Compound & Case & Method & Remark & Maximum energy along the proposed reaction path, relative to the gas-phase reactant [eV] \\
\hline
decomposition of surface-bound MoCl₅ to surface-bound MoCl₄ and Cl on Mo(110) with 10.7 coadsorbed Si atoms per nm² & 1.12 nm² of surface per periodic cell & RPBE//rev-vdW-DF2 & no saddle, as the path falls straight to the products & -1.14 \\